When Sr₂CaPt₉ (R3̄m) is calculated with r2SCAN meta-GGA, the unscreened plasma frequency is 3.33 eV, the square root of the mean-square Fermi velocity is 3.79 ×10⁵ m/s, the resistivity–mean free path product (ρλ) is 19.0 ×10⁻¹⁶ Ω m², the lowest plasma frequency ωp is 2.27 eV, the ħω_p (max) is 3.74 eV and the ρλ product along the best axis is 15.5 ×10⁻¹⁶ Ω m².

We ran r2SCAN meta-GGA on ScZr₂Ir₃ (P3̄m1) and found that its unscreened plasma frequency is 6.17 eV, its square root of the mean-square Fermi velocity is 5.62 ×10⁵ m/s, its resistivity–mean free path product (ρλ) is 7.67 ×10⁻¹⁶ Ω m², its lowest plasma frequency ωp is 6.16 eV, its ħω_p (max) is 6.17 eV and its ρλ product along the best axis is 7.63 ×10⁻¹⁶ Ω m².

We ran r2SCAN meta-GGA on La₂MnCu₃Ge₄ (P4̄m2) and found that its unscreened plasma frequency is 3.39 eV, its square root of the mean-square Fermi velocity is 5.69 ×10⁵ m/s, its resistivity–mean free path product (ρλ) is 26.7 ×10⁻¹⁶ Ω m², its lowest plasma frequency ωp is 2.54 eV, its ħω_p (max) is 3.74 eV and its ρλ product along the best axis is 22.0 ×10⁻¹⁶ Ω m².

We ran r2SCAN meta-GGA on Ce₃Nd₄SmN₈ (R3̄m) and found that its unscreened plasma frequency is 2.28 eV, its square root of the mean-square Fermi velocity is 2.95 ×10⁵ m/s, its resistivity–mean free path product (ρλ) is 34.2 ×10⁻¹⁶ Ω m², its lowest plasma frequency ωp is 2.09 eV, its ħω_p (max) is 2.37 eV and its ρλ product along the best axis is 32.0 ×10⁻¹⁶ Ω m².